{"compound": "triclinic C₈H₁₂S₄", "space_group": "No. 2", "system": "at a pressure of 4.5 GPa", "method": "HSE06+D3", "mean electron effective mass [electron masses]": 1.43}